Calculated properties

1. Ba2Sn3S8 [C2/m]: r2SCAN+rVV10 average self-force constant of Ba 77 N/m, average self-force constant of Sn 169 N/m, average self-force constant of S 108 N/m
2. Pb₂O₃ [R3̄, rhombohedral]: DFT-r2SCAN E_form -1.1 eV per atom; vs measured: Pb2O3 (P21/c): formation enthalpy -1.019 eV/atom (298 K)
3. Y₃AlC₃ [Pmma, orthorhombic]: DFT-r2SCAN ρ_a(300 K) 30 uOhm cm, electrical resistivity along the b axis at room temperature 26 uOhm cm, ρ_c(300 K) 62 uOhm cm
4. 1T-ZrS₂ [P3̄m1, trigonal], CB electrons: HSE06+SOC largest ratio of power factor to scattering time at room temperature 25 ×10¹⁰ W/(m K² s), largest ratio of power factor to scattering time at 600 K 69 ×10¹⁰ W/(m K² s), largest ratio of power factor to scattering time at 900 K 110 ×10¹⁰ W/(m K² s)
5. BaYAgSe₃ [Cmcm, orthorhombic]: HSE06+SOC intrinsic a-axis conductivity normalised by the relaxation time τ at 900 K 2.9e-05 ×10¹⁸ per Ω m s, σ_b/τ (undoped, 900 K) 1.4e-05 ×10¹⁸ per Ω m s, undoped electrical conductivity over relaxation time along the c axis at 900 K 1.5e-05 ×10¹⁸ per Ω m s
6. Cu2ZnSiS4 [Pc], Si 2p core level, reference: silicon, in space group 227: DFT-r2SCAN binding energy relative to the valence band maximum 101.08 eV, core-level shift 2.29 eV, core-level shift in the initial-state approximation 1.91 eV, BE shift due to core-hole screening 0.39 eV
7. KMnGa₂(PO₄)₃·2H₂O [C2/c, monoclinic]: r2SCAN+U and HSE06 ε_inf 2.50, ε_0 − ε_∞ 6.04, refractive index (RI) 1.58, linear birefringence 0.020, sub-gap reflectivity R 0.051, α_el 23.1 Å³ per formula unit
8. LuSF [R3̄m, rhombohedral], hole-type charge carriers: HSE06+SOC maximum S²σ/τ at room temperature for abs(S) ≥ 100 μV/K 5.4 ×10¹⁰ W/(m K² s)
9. grattarolaite (Fe₃O₃(PO₄)) [R3m, rhombohedral], 1s core orbital of oxygen: DFT-HSE06 binding energy relative to the valence band maximum 527.17 eV
10. CdZn2O3 [Cc], holes: r2SCAN+SOC (remark: The undoped crystal's own electrons and holes change the coefficient by 10 μV/K or more up to 10¹⁸ per cm³ at 600 K and up to 10¹⁹ at 900 K, and the second set's often at heavier doping and lower temperature too. Those values, of which some even have their sign reversed, hang on the gap, and on giving electrons and holes the same relaxation time. r2SCAN usually makes a gap too narrow. HSE06 gives these bands a gap of 1.72 eV) S (300 K, doping 1e+18 cm⁻³) 656 uV/K, S (300 K, doping 1e+19 cm⁻³) 459 uV/K, S (300 K, doping 1e+20 cm⁻³) 272 uV/K, S (300 K, doping 1e+21 cm⁻³) 111 uV/K
11. Ag₂HgSiS₄ [Pmn2₁, orthorhombic], hole-type charge carriers: HSE06+SOC S (600 K, doping 1e+18 cm⁻³) 611 uV/K, S (600 K, doping 1e+19 cm⁻³) 414 uV/K, S (600 K, doping 1e+20 cm⁻³) 228 uV/K, S (600 K, doping 1e+21 cm⁻³) 95 uV/K
12. Rb-struvite (RbMgPO₄·6H₂O): r2SCAN+rVV10 and r2SCAN frequency of the strongest Raman-active phonon 3311 cm-1, area % of the strongest Raman peak 28, Raman scattering efficiency S of the strongest mode 66 ×10⁻⁹ per cm per sr, Raman scattering efficiency dS/dΩ summed over all modes 240 ×10⁻⁹ per cm per sr, average high-frequency dielectric constant ε_∞ 2.27
13. CdSbS₂Br [C2/m, monoclinic], calculated at 300 K: r2SCAN+rVV10 median MFP of heat-carrying phonons 8.5 nm, median v_g (heat carriers) 1.8 km/s, median phonon lifetime (heat-carrying modes) 5.1 ps
14. benitoite-type KMgP₃O₉: DFT-r2SCAN (remark: without LO-TO splitting) maximum zone-center phonon frequency (no LO-TO splitting) 1355 cm-1
15. Lu₂CuO₄ [I4/mmm, tetragonal]: r2SCAN and HSE06 ε_inf 4.55, ε_0 − ε_∞ 24.2, refractive index (RI) 2.13, linear birefringence 0.278, sub-gap reflectivity R 0.131, α_el 10.6 Å³ per formula unit
16. Zr₃Zn₃N [Fd3̄m, cubic], 1s core orbital of nitrogen: DFT-HSE06 BE relative to E_F 396.61 eV